Simulation summary

r2SCAN + T-matrix and Boltzmann transport run on zinc-blende BP (F-43m), C on B's site, charge +1, no free-carrier scattering, 1e20 defects/cm³, 300 K, relaxation-time approximation (remark: this method missed its lab check on dopants that give free carriers) finished: phonon frequency (below which 50% of the heat is carried) = 5.4 THz, phonon mean free path (below which 50% of the heat is carried) = 610 nm
HSE06 (partly with r2SCAN force constants) + T-matrix and Boltzmann transport run on monoclinic HfO2 (P21/c), B on Hf's site, charge -1, B relaxed off the site, like an interstitial beside a vacancy, no free-carrier scattering, 1e20 defects/cm³, 300 K, relaxation-time approximation (remark: the same calculation in r2SCAN missed its lab check on dopants that give free carriers; the defect's scattering is probably a little low; the host's anharmonic force constants fit less well than usual) finished: phonon frequency (below which 50% of the heat is carried) = 2.1 THz, phonon mean free path (below which 50% of the heat is carried) = 33 nm
PBEsol (partly with r2SCAN force constants) + T-matrix and Boltzmann transport run on 3C-carborundum (F-43m, No. 216), Nb substituting for C (Nb_C), charge +1, Nb relaxed off the site, no free-carrier scattering, 1e20 defects/cm³, 300 K, relaxation-time approximation (remark: the same calculation in r2SCAN missed its lab check on dopants that give free carriers; the defect's scattering is probably a little low; may not be converged in the phonon mesh; from a small supercell, whose images affect the defect strongly) finished: phonon frequency (below which 50% of the heat is carried) = 1.8 THz, phonon mean free path (below which 50% of the heat is carried) = 2600 nm
r2SCAN + T-matrix and Boltzmann transport run on ZnInGaO₄ (IGZO) (R3m, No. 160), La substituting for Zn (La_Zn), ordered model, charge +1, no free-carrier scattering, 1e20 defects/cm³, 300 K, relaxation-time approximation (remark: this method missed its lab check on dopants that give free carriers; the defect's scattering is probably a little low; the real, disordered material conducts heat much less well) finished: phonon frequency (below which 50% of the heat is carried) = 1.8 THz, phonon mean free path (below which 50% of the heat is carried) = 67 nm
r2SCAN + T-matrix and Boltzmann transport run on diamond cubic elemental silicon (Fd-3m, No. 227), substitutional Ca impurity (Ca_Si), charge +1, 1 unpaired electron, Ca relaxed off the site, no free-carrier scattering, 1e20 defects/cm³, 300 K, relaxation-time approximation (remark: this method missed its lab check on dopants that give free carriers; leaves out scattering by the defect's spin or reorientation; rough, as its spin state depends on the k-points; rough, as an atom is too loosely held to be harmonic; its structure depends on the supercell's size) finished: phonon frequency (below which 50% of the heat is carried) = 2.7 THz, phonon mean free path (below which 50% of the heat is carried) = 79 nm
HSE06 (partly with r2SCAN force constants) + T-matrix and Boltzmann transport run on C (carbon) (Fd-3m, No. 227), Mo at an interstitial site (Moᵢ), neutral, 1e20 defects/cm³, 300 K, relaxation-time approximation (remark: the same calculation in r2SCAN missed its lab check; from a small supercell, whose images affect the defect strongly) finished: phonon frequency (below which 50% of the heat is carried) = 5.5 THz, phonon mean free path (below which 50% of the heat is carried) = 310 nm
HSE06 (partly with r2SCAN force constants) + T-matrix and Boltzmann transport run on beta-trisilicon tetranitride, As substituting for N (As_N), 6h N site, charge +2, As relaxed off the site, like an interstitial beside a vacancy, no free-carrier scattering, 1e20 defects/cm³, 300 K, relaxation-time approximation (remark: the same calculation in r2SCAN missed its lab check on dopants that give free carriers; the defect's scattering is probably a little low; this method makes the pure crystal's conductivity far too high) finished: phonon frequency (below which 50% of the heat is carried) = 2.6 THz, phonon mean free path (below which 50% of the heat is carried) = 250 nm
HSE06 (partly with r2SCAN force constants) + Boltzmann transport (3- and 4-phonon and isotope scattering) run on B3 aluminum monophosphide, 300 K, relaxation-time approximation finished: phonon frequency (below which 10% of the heat is carried) = 0.91 THz, phonon frequency (below which 50% of the heat is carried) = 3.3 THz, phonon frequency (below which 90% of the heat is carried) = 6.0 THz
PBEsol (partly with r2SCAN force constants) + T-matrix and Boltzmann transport run on rutile SnO2 (P42/mnm), N on O's site, neutral, 1 unpaired electron, 1e20 defects/cm³, 300 K, relaxation-time approximation (remark: the same calculation in r2SCAN missed its lab check; leaves out scattering by the defect's spin or reorientation) finished: phonon frequency (below which 50% of the heat is carried) = 2.9 THz, phonon mean free path (below which 50% of the heat is carried) = 65 nm
HSE06 (partly with r2SCAN force constants) + T-matrix and Boltzmann transport run on beta-gallium sesquioxide, Fe at an interstitial site (Feᵢ), charge +1, 3 unpaired electrons, no free-carrier scattering, 1e20 defects/cm³, 300 K, relaxation-time approximation (remark: the same calculation in r2SCAN missed its lab check on dopants that give free carriers; the defect's scattering is probably a little low; leaves out scattering by the defect's spin or reorientation; rough, as an atom is too loosely held to be harmonic) finished: phonon frequency (below which 50% of the heat is carried) = 2.2 THz, phonon mean free path (below which 50% of the heat is carried) = 50 nm
r2SCAN + T-matrix and Boltzmann transport run on corundum (aluminum(III) oxide), Ge substituting for Al (Ge_Al), charge -1, no free-carrier scattering, 1e20 defects/cm³, 300 K, relaxation-time approximation (remark: this method missed its lab check on dopants that give free carriers; the defect's scattering is probably a little low) finished: phonon frequency (below which 50% of the heat is carried) = 4.2 THz, phonon mean free path (below which 50% of the heat is carried) = 45 nm
PBEsol (partly with r2SCAN force constants) + T-matrix and Boltzmann transport run on MgO (Fm-3m), As on O's site, charge +1, 2 unpaired electrons, no free-carrier scattering, 1e20 defects/cm³, 300 K, relaxation-time approximation (remark: the same calculation in r2SCAN missed its lab check on dopants that give free carriers; the defect's scattering is probably a little low; leaves out scattering by the defect's spin or reorientation) finished: phonon frequency (below which 50% of the heat is carried) = 5.5 THz, phonon mean free path (below which 50% of the heat is carried) = 23 nm